DFT results

Within LDA, SrCaNbTiO$_6$ (Pmmm) (remark: doubtful: it includes the strain energy of another functional's geometry) is found to have an enthalpy of mixing ΔH$_{mix}$ from the P4/mmm end members Sr$_2$NbTiO$_6$ and Ca$_2$NbTiO$_6$ of 1.043 meV/atom.